{"formula": "non-crystalline InGaZnO4", "case": "In atom (bonded to 5 O; 3.87 Å from the defect) at interstitial H (charge -1; as H on metal; nearest metals Zn at 1.6 Å, Ga at 1.8 Å, Ga at 2.7 Å, In at 3.1 Å and Ga at 3.3 Å)", "xc": "r²SCAN", "remark": "not checked against measurements; a learned potential made the glass; usually not the lowest form at this charge; without the cell's charged background, about 0.2 eV higher per unit of positive charge; with the core hole its sign may differ", "initial-state In 1s binding-energy shift (relative to its element's mean in the defect-free film) [eV]": 0.26, "initial-state In 1s binding-energy shift (relative to the same atom without the defect) [eV]": -0.13}